First-principles data

Within PBEsol (partly with r2SCAN force constants) + T-matrix and Boltzmann transport, As_{N} in α-GaN (charge +1, 1 unpaired electron, no free-carrier scattering, averaged over directions) (remark: the same calculation in r2SCAN missed its lab check on dopants that give free carriers; the defect's scattering is probably a little low; leaves out scattering by the defect's spin or reorientation; rough, as it's largely extrapolated to long waves; rough, as its electronic state depends on the k-points; sensitive to a small gap between the defect's levels) is found to have a lattice thermal conductivity at 300 K (1e21 defects/cm³) of 28.7 W/(m K).

Ti_{C} in 4H-SiC [P6_3mc] (4H polytype, hexagonal (h) C site, charge +2, Ti relaxed off the site, like an interstitial beside a vacancy, no free-carrier scattering, averaged over directions) was studied in PBEsol (partly with r2SCAN force constants) + T-matrix and Boltzmann transport (remark: the same calculation in r2SCAN missed its lab check on dopants that give free carriers; the defect's scattering is probably a little low; rough, as it's largely extrapolated to long waves; from a small supercell, whose images affect the defect strongly), where its lattice thermal conductivity at 300 K (1e21 defects/cm³) equals 57.3 W/(m K).

Mo_{Al} in sapphire (Al2O3) (charge +3, no free-carrier scattering, 1e20 defects/cm³) was studied in r2SCAN + T-matrix and Boltzmann transport (remark: this method missed its lab check on dopants that give free carriers; the defect's scattering is probably a little low; may not be converged in the phonon mesh), where its lattice thermal conductivity at 300 K (perpendicular to c) equals 25.9 W/(m K) and its lattice thermal conductivity at 300 K (along c) equals 26.8 W/(m K).

Ba_{Al} in wurtzite AlN (charge -1, no free-carrier scattering, averaged over directions) was studied in PBEsol (partly with r2SCAN force constants) + T-matrix and Boltzmann transport (remark: the same calculation in r2SCAN missed its lab check on dopants that give free carriers; the defect's scattering is probably a little low; from a small supercell, whose images affect the defect strongly), where its lattice thermal conductivity at 300 K (1e17 defects/cm³) equals 309 W/(m K), its lattice thermal conductivity at 300 K (1e18 defects/cm³) equals 289 W/(m K), its lattice thermal conductivity at 300 K (1e19 defects/cm³) equals 218 W/(m K), its lattice thermal conductivity at 300 K (1e20 defects/cm³) equals 91.7 W/(m K) and its lattice thermal conductivity at 300 K (1e21 defects/cm³) equals 22.7 W/(m K).

La_{C} in cubic diamond (C) (charge +1, no free-carrier scattering) was studied in HSE06 (partly with r2SCAN force constants) + T-matrix and Boltzmann transport (remark: the same calculation in r2SCAN missed its lab check on dopants that give free carriers; rough, as it's largely extrapolated to long waves; from a small supercell, whose images affect the defect strongly), where its lattice thermal conductivity at 300 K (1e21 defects/cm³) equals 98.6 W/(m K).

Zr_{Ga} in alpha-Ga2O3 (charge +1, no free-carrier scattering, 1e20 defects/cm³, averaged over directions) was studied in HSE06 (partly with r2SCAN force constants) + T-matrix and Boltzmann transport (remark: the same calculation in r2SCAN missed its lab check on dopants that give free carriers; the defect's scattering is probably a little low), where its lattice thermal conductivity at 300 K (with only the defect's force-constant change) equals 13.9 W/(m K).

Ca_{Si} in beta-Si3N4 [P6_3/m] (charge -2, no free-carrier scattering, 1e20 defects/cm³) was studied in PBEsol (partly with r2SCAN force constants) + T-matrix and Boltzmann transport (remark: the same calculation in r2SCAN missed its lab check on dopants that give free carriers; the defect's scattering is probably a little low; this method makes the pure crystal's conductivity far too high), where its lattice thermal conductivity at 300 K (perpendicular to c) equals 37.7 W/(m K) and its lattice thermal conductivity at 300 K (along c) equals 69.1 W/(m K).

Within r2SCAN + T-matrix and Boltzmann transport, N on As's site in cubic BAs [F-43m] (neutral) (remark: this method missed its lab check) is found to have a lattice thermal conductivity at 300 K (1e17 defects/cm³) of 1430 W/(m K), a lattice thermal conductivity at 300 K (1e18 defects/cm³) of 1270 W/(m K), a lattice thermal conductivity at 300 K (1e19 defects/cm³) of 681 W/(m K), a lattice thermal conductivity at 300 K (1e20 defects/cm³) of 218 W/(m K) and a lattice thermal conductivity at 300 K (1e21 defects/cm³) of 79.6 W/(m K).

Fe_{Al} in zincblende AlAs [F-43m] (charge -1, 4 unpaired electrons, no free-carrier scattering, 1e20 defects/cm³) was studied in HSE06 (partly with r2SCAN force constants) + T-matrix and Boltzmann transport (remark: the same calculation in r2SCAN missed its lab check on dopants that give free carriers; the defect's scattering is probably a little low; leaves out scattering by the defect's spin or reorientation), where its lattice thermal conductivity at 300 K (free paths limited by boundaries to 20 nm) equals 7.43 W/(m K), its lattice thermal conductivity at 300 K (free paths limited by boundaries to 100 nm) equals 16.3 W/(m K) and its lattice thermal conductivity at 300 K (free paths limited by boundaries to 1000 nm) equals 31.3 W/(m K).

A vacancy on O's site in wurtzite ZnO [P63mc] (charge +2, no free-carrier scattering, 1e20 defects/cm³, averaged over directions) was studied in HSE06 (partly with r2SCAN force constants) + T-matrix and Boltzmann transport (remark: the same calculation in r2SCAN missed its lab check on dopants that give free carriers; the defect's scattering is probably a little low; a lower structure may have been missed; this charge state may not be the stable one), where its lattice thermal conductivity at 300 K (free paths limited by boundaries to 20 nm) equals 8.42 W/(m K), its lattice thermal conductivity at 300 K (free paths limited by boundaries to 100 nm) equals 14.3 W/(m K) and its lattice thermal conductivity at 300 K (free paths limited by boundaries to 1000 nm) equals 21.9 W/(m K).

Within PBEsol (partly with r2SCAN force constants) + T-matrix and Boltzmann transport, Co_{Ga} in GaInZnO4 [R3m] (ordered model, neutral, 2 unpaired electrons, 1e20 defects/cm³) (remark: the same calculation in r2SCAN missed its lab check; leaves out scattering by the defect's spin or reorientation; the real, disordered material conducts heat much less well) is found to have a lattice thermal conductivity at 300 K (perpendicular to c) of 25.0 W/(m K) and a lattice thermal conductivity at 300 K (along c) of 18.4 W/(m K).

Within PBEsol (partly with r2SCAN force constants) + T-matrix and Boltzmann transport, a vacancy on the Si sublattice of diamond cubic Si [Fd-3m] (charge +2, no free-carrier scattering) (remark: the same calculation in r2SCAN missed its lab check on dopants that give free carriers; the change in the bonds probably reaches beyond the atoms calculated; rough, as it's largely extrapolated to long waves; from a small supercell, whose images affect the defect strongly; a lower structure may have been missed; this charge state may not be the stable one; rough, as an atom is too loosely held to be harmonic; sensitive to a small gap between the defect's levels) is found to have a lattice thermal conductivity at 300 K (1e21 defects/cm³) of 11.2 W/(m K).